First-principles data

VRh$_{3}$(111) [Pm$\bar{3}$m]/Sr$_{3}$P$_{2}$O$_{8}$(0001) [R$\bar{3}$m] | r²SCAN+rVV10 | shortest distance across 2.25 Å | interface dipole 3.95 eV